First-principles data

r2SCAN+rVV10 gives the reaction imidazole → C3H3N2* + H* (by C-H scission) on clean (110) facet of Mo (supercell area of 1.12 nm²) (remark: not checked against measurements) an energy change from isolated reactants to adsorbed products, surface annealed of -3.24 eV.